First-principles data

1. CdAt2 (Fdd2): HSE06 computed band gap 2.51 eV
2. LaHCl2 (Cmcm): PBEsol+D3(BJ) computed band gap 4.06 eV
3. MoCuAl4 (P4/mmm): HISS computed band gap 0.00 eV
4. AcScTeO6 (P312): PBEsol computed band gap 2.93 eV
5. Au3Sb2 (Pbam): r2SCAN computed band gap 0.00 eV
6. TiRh3, (111) surface slab, thickness: approx. 13 Å: HSE06 computed band gap 0.00 eV
7. Mo2S2SeTe (C2/m), freestanding sheet, 2-layer-thick film: r2SCAN+rVV10 computed band gap 1.24 eV
8. (11-20)-oriented RbScGeBr6 surface (P312), film thickness 7.0 Å: r2SCAN computed band gap 3.24 eV
9. AuRhGeS4 (Imma): TASK computed band gap 0.92 eV
10. KP (P212121), (100) surface, 6.0 Å film: HSE06 computed band gap 1.45 eV
11. La6AgAuO12 (C2/m): PBEsol+D3(BJ) computed band gap 1.23 eV
12. Sr2NH (R-3m): TASK computed band gap 3.18 eV
13. (100)-oriented Sc2Al3Ge2 surface (C2/m), film thickness 4.8 Å: HSE06 computed band gap 0.00 eV
14. La2RhPdGe4 (Amm2), (110) surface, 4.6 Å film: HISS computed band gap 0.00 eV
15. MgCu2Zn4 (R-3m): r2SCAN computed band gap 0.00 eV
16. (11-20)-oriented Ba2PdGe surface (R3m), film thickness 4.5 Å: vdW-DF3-opt1 computed band gap 0.00 eV